Calculated properties

At the PET-OMat-S (machine-learned potential) level, HfTi3Si4 (space group Pm) (Pm order with 40% unlike pairs) shows a total energy minus that of the Pm configuration in which 30% of pairs are unlike of 3.337 meV per atom.